{"formula": "a-SiO2 (4.1 OH/nm²)", "case": "band of the O-H stretch of hydrogen-bonded OH bonded to Mo and Si (one mode per cell) at the reacting site before the step O-H* + O-MoCl4* → (O)2MoCl3* + HCl (earlier: MoCl5 binds at O-H and loses Cl as HCl), 1.5 nm² cell", "xc": "r²SCAN+rVV10", "remark": "one small patch, and a learned potential made the glass", "mean length of the stretching bonds [Å]": 0.990, "Cartesian force constant between the bond's two atoms (along the bond) [eV/Å²]": 37.1, "hydrogen-bond length from H to O [Å]": 1.80}
{"formula": "In-Ga-Zn oxide (amorphous, 3:1:1 metal atomic ratio)", "case": "In atom (neighbours O at 2.07, 2.11, 2.13, 2.16 and 2.22 Å; nearest metal In at 3.25 Å; 3.79 Å from the defect) at an O vacancy (charge +1; the missing O was bonded to 1 In and 3 Zn; nearest metals In at 2.1 Å, Zn at 2.2 Å, Zn at 2.5 Å, Zn at 2.7 Å and Zn at 3.3 Å)", "xc": "r2SCAN", "remark": "not checked against measurements; a learned potential made the glass; it may ionize in a larger cell; this method's Ga and In couplings were 30 to 70% too small in two measured radicals; the isotropic part lacks core polarization; this form is never the stable one in HSE06", "isotropic ¹¹⁵In hyperfine coupling [MHz]": 178, "principal ¹¹⁵In hyperfine value (smallest in size) [MHz]": 177, "principal ¹¹⁵In hyperfine value (middle in size) [MHz]": 177, "principal ¹¹⁵In hyperfine value (largest in size) [MHz]": 181}
{"formula": "the gas-phase ion-pair formation e⁻ + Hdmae → (CH3)2NCH2CH2⁺ (rearranged) + OH⁻ + e⁻", "case": "parent molecule: 2-dimethylaminoethanol", "xc": "B2GP-PLYP-D3(BJ)//ωB97X-D3(BJ)", "remark": "not checked against measurements", "thermochemical threshold energy at 0 K [eV]": 6.87}
{"formula": "underdense amorphous InGaZnO4 of density 5.24 g/cm³", "case": "Zn atom (bonded to 3 O and 1 H; to 4 O without the defect; 1.78 Å from the defect) at interstitial H (charge -1; as H on metal; nearest metals Zn at 1.7 Å, Zn at 1.8 Å, Zn at 3.5 Å, Ga at 3.6 Å and In at 3.7 Å)", "xc": "LAK on r²SCAN geometries", "remark": "such values missed their lab check; a learned potential made the glass; usually not the lowest form at this charge; includes a lasting rearrangement of the glass", "quadrupole coupling C_Q of ⁶⁷Zn [MHz]": 27.0}
{"formula": "isolated neutral V–Pd atom pair", "case": "lowest electronic state found, head-on collision, by centre-of-mass energy", "xc": "scalar-relativistic MP2", "remark": "not checked against measurements; far from CCSD(T), as second order isn't enough", "distance of closest approach (at 3 eV) [Å]": 1.572, "distance of closest approach (at 10 eV) [Å]": 1.428}
{"formula": "Cu(hfac)2 adsorbed on Al-terminated θ-CuAl2(001) precovered with 1.1 hfac per nm²", "case": "1.83 nm² cell, hfac: hexafluoroacetylacetonate", "xc": "r²SCAN+rVV10//rev-vdW-DF2", "remark": "the same calculation in rev-vdW-DF2 missed its lab check on clean surfaces; the surface itself rearranges; the layer rearranges into a higher form than its reference, and a lower one may exist; it may split as it lands", "change in adsorption energy from the clean surface (positive if weaker) [eV]": 0.26}
{"formula": "In-Ga-Zn oxide (amorphous, 3:1:2 metal atomic ratio)", "case": "In atom (bonded to 6 O; 3.12 Å from the defect) at interstitial H (charge +1; as a hydroxyl; nearest metals Zn at 2.3 Å, Ga at 2.4 Å, Zn at 2.7 Å, In at 2.8 Å and Ga at 2.9 Å)", "xc": "HSE06 on r²SCAN geometries", "remark": "such values missed their lab check, which had only other elements; a learned potential made the glass", "quadrupole coupling C_Q of ¹¹⁵In [MHz]": -297}
{"formula": "(001)-oriented polar orthorhombic HfO2 (space group Pca2_1) between short-circuited (111)-oriented silver electrodes", "case": "8 cation planes thick, fcc Ag strained to fit the film, abrupt single-domain model, polarization counted from cubic fluorite", "xc": "PBEsol on r²SCAN+rVV10 geometries", "remark": "the same calculation in r2SCAN+rVV10 missed its lab check; includes any change in the interface's bonding", "change in the electron barrier on polarization switching (pointing away from the electrode minus toward it) [eV]": 0.38}
{"formula": "pristine W(110)", "case": "reaction C2H5S* → C2H5* + S* at a full inhibitor layer of diethyl sulfide (bound by Et2S → C2H5S* + C2H5*; 2.7 per nm²), 1.48 nm² cell", "xc": "optB88-vdW//r²SCAN+rVV10", "remark": "r2SCAN+rVV10 missed its lab check on layers' densities and losses; the products may lie far above their lowest places", "reaction energy (to the adsorbed products) [eV]": -0.82}
{"formula": "indium gallium oxide (amorphous, 1 In per 1 Ga)", "case": "O atom (bonded to 3 In and 1 Ga; 3.12 Å from the defect) at interstitial H (charge -1; as a hydroxyl; nearest metals Ga at 2.6 Å, In at 2.6 Å, In at 2.6 Å, In at 2.7 Å and In at 3.2 Å)", "xc": "HSE06 on r²SCAN geometries", "remark": "such values missed their lab check; a learned potential made the glass; it may ionize in a larger cell; metals trap two of the electrons, and in HSE06 such forms are almost never as stable as charge +1", "quadrupole coupling C_Q of ¹⁷O [MHz]": -2.16}
{"formula": "aqueous conversion of [VO2(C2O4)(H2O)]⁻ (distorted trigonal bipyramidal, singlet, ligand bound by 2 carboxyl O) to [VO2(C2O4)(H2O)2]⁻ (octahedral, singlet, ligand bound by 2 carboxyl O)", "case": "balanced by liquid water; ligand, in any protonation state: oxalate", "xc": "PBE0-D3(BJ)/SMD//B3LYP-D4 with no outer waters", "remark": "not checked against measurements", "standard Gibbs energy change at 25 °C [kJ/mol]": 24.9}
{"formula": "In-Ga-Zn oxide (amorphous, 4:1:1 metal atomic ratio)", "case": "In atom (bonded to 6 O; 3.36 Å from the defect) at interstitial H (charge -1; as H on metal; nearest metals Zn at 1.8 Å, In at 1.8 Å, In at 2.8 Å, Ga at 2.9 Å and In at 3.0 Å)", "xc": "LAK on r²SCAN geometries", "remark": "such values missed their lab check, which had only other elements; a learned potential made the glass; usually not the lowest form at this charge", "quadrupole coupling C_Q of ¹¹⁵In [MHz]": 70}
{"formula": "gas-phase dissociative ionization e⁻ + nOctSH → CH2CH2CH2CH2CH2CH2SH⁺ (rearranged) + C2H5 + 2 e⁻", "case": "parent molecule: 1-octanethiol", "xc": "r²SCAN-D4//ωB97X-D3(BJ)", "remark": "not checked against measurements", "thermochemical threshold energy at 0 K [eV]": 8.79}
{"formula": "lanthanum osmium arsenide LaOs4As12", "sg": "Im-3, cubic", "case": "r2SCAN structure", "xc": "LAK", "ballistic conductance per area (across the (001) plane) [×10¹⁵ S/m²]": 0.221, "ballistic conductance per area (across the (110) plane) [×10¹⁵ S/m²]": 0.226, "ballistic conductance per area (across the (111) plane) [×10¹⁵ S/m²]": 0.236}
{"formula": "tetragonal (P42/nmc) ZrO2 with Ca on 3.12% of the cation sites and Mo on 3.12% of the cation sites", "case": "stress-free, one quasi-random Zr30CaMoO64 cell", "xc": "r²SCAN+rVV10", "remark": "not checked against measurements", "mean optical permittivity": 5.11}
{"formula": "gas-phase reaction [BaH2]2 → 2 BaH2", "xc": "a collision-limit estimate on ωB97M(2)//PBE0-D3(BJ)", "remark": "not checked against measurements", "log10 of an upper bound on the high-pressure rate constant in s⁻¹ (200 °C)": -6.9, "log10 of an upper bound on the high-pressure rate constant in s⁻¹ (300 °C)": -2.4, "log10 of an upper bound on the high-pressure rate constant in s⁻¹ (400 °C)": 0.7}